DFT results

When an O atom (bonded to 1 In, 2 Ga and 1 Zn at 1.85 to 2.49 Å) in amorphous In-Ga-Zn-O (In:Ga:Zn = 1:2:1) (pristine structure from quench run 3) is calculated with r2SCAN with semicore states (remark: such values missed their lab check; a learned potential made the glass), the quadrupole coupling C_Q of ¹⁷O is 2.22 MHz.